Q: What does PBEsol+DMFT at 600 K with a fixed double counting, paramagnetic give for L21 SnCo2Sc (double counting: fixed, bands: pbesol, kelvin: 600)?
A: The DMFT spectral gap in the paramagnetic state is 0.0 eV, the correlation-induced mass enhancement calculated with DMFT is 2.12, the Sommerfeld constant per formula unit calculated within DMFT is 39.4 mJ/(mol K²), the DMFT long-time local moment along one axis in the paramagnetic state, maximum over sites is 0.51 μB and the largest equal-time local moment along one axis in DMFT is 1.44 μB.